Calculated properties

| compound | space group | theory | remark | result |
|---|---|---|---|---|
| SrP | P6̄2m, no. 189 | DFT-r2SCAN | signs depend on the cell's orientation | d11 coefficient for second-harmonic generation -3.45 pm/V |
| Ag₂GeS₃ | Cmc2₁, no. 36 | DFT-r2SCAN | signs depend on the cell's orientation | d31 coefficient for second-harmonic generation -29.4 pm/V; d32 coefficient for second-harmonic generation -29.0 pm/V; d33 coefficient for second-harmonic generation 25.5 pm/V |
| ZnBeS₂ | P4̄m2, no. 115 | DFT-r2SCAN | signs depend on the cell's orientation | d31 coefficient for second-harmonic generation -5.00 pm/V |
| 3R-molybdenum(IV) selenide | - | DFT-r2SCAN | signs depend on the cell's orientation | d33 coefficient for second-harmonic generation -19.2 pm/V; d31 coefficient for second-harmonic generation -3.52 pm/V; d22 coefficient for second-harmonic generation 2.15 pm/V |
| AgB₃O₅ | Pna2₁, no. 33 | DFT-r2SCAN | signs depend on the cell's orientation | d31 coefficient for second-harmonic generation -1.43 pm/V; d33 coefficient for second-harmonic generation -0.93 pm/V; d32 coefficient for second-harmonic generation 0.75 pm/V |
| Y4Zr3O12 | P1 | DFT-r2SCAN | signs depend on the cell's orientation | d33 coefficient for second-harmonic generation -0.68 pm/V; d11 coefficient for second-harmonic generation -0.55 pm/V; d13 coefficient for second-harmonic generation -0.52 pm/V; d22 coefficient for second-harmonic generation -0.43 pm/V; d16 coefficient for second-harmonic generation -0.41 pm/V; d23 coefficient for second-harmonic generation 0.35 pm/V |
| BaZn₂Ti₂O₇ | Imm2, no. 44 | DFT-r2SCAN | signs depend on the cell's orientation | d32 coefficient for second-harmonic generation -9.59 pm/V; d31 coefficient for second-harmonic generation -9.18 pm/V; d33 coefficient for second-harmonic generation 4.84 pm/V |
| BeGeN2 | Pna21 | DFT-r2SCAN | signs depend on the cell's orientation | d33 coefficient for second-harmonic generation 3.14 pm/V; d31 coefficient for second-harmonic generation -2.06 pm/V; d32 coefficient for second-harmonic generation -1.90 pm/V |